At the r²SCAN level, a Mn-for-Ti substitution (3-fold site) in Ti3GaN2 (P63/mmc) (sublattice concentration 1/24) shows a unit cell dimension a of 2.998 Å, a unit cell dimension c of 18.10 Å, an average distance from the impurity site to the 3 nearest atoms of 2.121 Å and a relative change in mean atomic volume of -0.087 %.
According to PBEsol, BaPd2Ga (P63/mmc) has a bulk modulus K of 60 GPa.